crystal	space group	method	formation enthalpy [eV/atom]
Lu<sub>3</sub>CuS<sub>5</sub>	P2/m	r2SCAN+rVV10	-1.94